Simulation summary

We ran DFT (r2SCAN) on a neutral vacant sulfur site in manganese(II) fluorosulfate (space group P-3, #147) (vs. pure elements, 33 atoms/cell) (remark: doubtful: it includes the strain energy of another functional's geometry) and found that its ΔEf is 10.08 eV.
We ran MACE-MPA-0 (machine-learned potential) on a neutral vacant oxygen site in PtPbAsO6 (space group P312, #149) (vs. pure elements, 27 atoms/cell) and found that its ΔEf is 1.84 eV.
We ran LAK on a neutral vacant germanium site (site 4 of 5) in Ge5Si (space group P21, #4) (supercell of 24 atoms, under silicon-rich conditions) (remark: doubtful: it includes the strain energy of another functional's geometry) and found that its ΔEf is 2.56 eV.
We ran DFT-PBEsol on a neutral N vacancy in Hf4ZnInN2 (space group P-6m2) (32-atom cell, from the pure elements) and found that its ΔEf is 4.67 eV.
When a neutral Zn-on-Hg antisite in Hg2Zn3S4Se (space group I-4m2) (30-atom cell, from the pure elements) is calculated with SOGGA11 (remark: doubtful: it includes the strain energy of another functional's geometry), the ΔEf is -1.23 eV.
When a neutral Ga-on-As antisite (site 2 of 4) in GaAl2As2Sb (space group P1) (48-atom cell, from the pure elements) is calculated with DFT (LDA) (remark: doubtful: it includes the strain energy of another functional's geometry), the ΔEf is 2.18 eV.
We ran hybrid DFT (HSE06) on neutral palladium on the rhodium site in Sc4Rh2PdZn (space group R-3m, #166) (vs. pure elements, 32 atoms/cell) (remark: doubtful: it includes the strain energy of another functional's geometry) and found that its ΔEf is 0.26 eV.
When a neutral oxygen interstitial in CaLa2SbN (space group P4/mmm, #123) (vs. pure elements, 30 atoms/cell) is calculated with DFT (r2SCAN), the ΔEf is -3.79 eV.